DFT results

Crystal; Space group; Case; Theory; Remark; Result
BeZnSi2P4; I-4; -; r2SCAN; -; calculated band gap 1.6 eV
Ba3GaS4Br; Pnma; (100) surface, ending in Br over S; r2SCAN+rVV10; -; calculated gap at face 2.55 eV
orthorhombic Ba3Cu2O5(114) surface; Immm, #71; top layer Cu, then BaO; r2SCAN; -; outer atoms move out from slab middle (Cu) -0.56 Å
monoclinic ZrO2; -; vacancy-assisted diffusion of substitutional germanium on zirconium sites, 4- charge state; r2SCAN; -; "migration barrier (along [0 0 1]) 2.57 eV; top of the highest hop in which the guest moves 2.19 eV; upper bound on the migration barrier (within the (1 0 0) plane) 2.85 eV; upper bound on the migration barrier (in all three dimensions) 3.48 eV"
trigonal SrZn2F6(10-10) surface; P-31m, #162; top layer 2 F, then Zn, from the bulk band edges; HSE06; -; electron affinity 2.2 eV
LiY(BH4)4; P-42m; -; r2SCAN+rVV10; -; "exfoliation energy 7.7 meV/Å²; exfoliation energy 13 meV/atom; exfoliation energy from a better stacking 8.1 meV/Å²; layer ionisation energy 8.41 eV"
HfVF6; C2/m; (100) surface, ending in half a plane of F over 2 F and HfV, from the bulk band edges; r2SCAN+U; -; ionization energy 5.3 eV
wurtzite ZnTe; -; tellurium-on-zinc antisite defect (Te_Zn), in the growth environment that most promotes this defect; r2SCAN+rVV10 with HSE06 band edges; -; "formation energy with Fermi level at valence band top (charge +2) 1.34 eV; formation energy with Fermi level at valence band top (charge +1) 1.41 eV; formation energy with Fermi level at valence band top (charge 0) 1.87 eV; formation energy with Fermi level at valence band top (charge -1) 3.33 eV; formation energy with Fermi level at valence band top (charge -2) 4.83 eV"
HfO2; Pca21; Ca on Hf's site; HSE06; further charges may be stable; "transition level above valence band (0/-2) 1.06 eV; transition level below conduction band (0/-2) 5.03 eV"
α-Al2O3; R-3c; N on O's site next to interstitial Cu; HSE06; -; "net spin moment (charge +2) 2 μB; net spin moment (charge +1) 1 μB; net spin moment (charge 0) 0 μB"
tetragonal FePdTeO6(101) surface; P4_2nm, #102; top layer O, then FeO, from the bulk band edges; r2SCAN; -; ionization energy 6.5 eV
orthorhombic Y2P4O13(100) surface; C222_1, #20; top layer a half layer of O, then 2 O (out of PO2), a half layer of Y2P2O4, P (out of PO2), a half layer of O and O; r2SCAN; -; "filled surface states above valence top 1.04 eV; empty surface states below conduction bottom 0.11 eV; tensile surface stress averaged over directions 0.8 N/m"
monoclinic Sr2ZnWO6; P2_1/c, #14; lithium substituting for zinc (Li_Zn), in the growth environment that most promotes this defect; r2SCAN with HSE06 band edges; The perfect crystal gains by a distortion that a defect or a carrier set off in another calculation, so it is probably unstable at 0 K, and these numbers are for the undistorted form; formation energy with Fermi level in mid gap -0.40 eV
CaAgP; P-62m; Er on Ca's site, in the growth that favours it most; r2SCAN with HSE06 band edges; -; "formation energy with Fermi level at valence band top (charge +1) 0.72 eV; formation energy with Fermi level at valence band top (charge 0) 0.87 eV"
hexagonal La3AgGeS7(11-20) surface; P6_3, #173; top layer La, then S; r2SCAN; -; "filled surface states above valence top 0.67 eV; empty surface states below conduction bottom 0.57 eV; tensile surface stress averaged over directions 0.4 N/m"
monoclinic Sr3Al2P4; C2/c, #15; cobalt substituting for aluminum (Co_Al); r2SCAN with HSE06 band edges; -; "unpaired electrons (charge -1) 3; unpaired electrons (charge -2) 2"